Computed values

Cl6Hg2Pb (P-1) / DFT-HSE06 / calculated least direct gap 3.86 eV / calculated band gap with spin-orbit coupling 3.44 eV / calculated least direct gap with spin-orbit coupling 3.75 eV
Ba2FeO3F (P4/nmm) / r2SCAN+U / hole mass (in the ab plane) 0.86 m_e
BiInS (C2/m) / HSE06 + SOC / mean electron mass 0.14 electron masses
RhAg3Zn4 (P4/mmm) / DFT-r2SCAN / volume 14.9 Å³ per atom
MgMnO12V4 (P1) / r2SCAN+U / other spins edge below the valence band top 1.34 eV / other spins edge above the conduction band bottom 0.30 eV
AlHf2Zn3 (P63/mmc) / DFT-r2SCAN / states at the Fermi level 0.50 per eV per atom
IK3Li2O6 (C2/m) / DFT-r2SCAN / mean electron mass 0.57 electron masses
Ba2IrSi (P-3m1), 193Ir Mössbauer effect / DFT-r2SCAN / isomer shift against Ir metal (Ir) 1.11 mm/s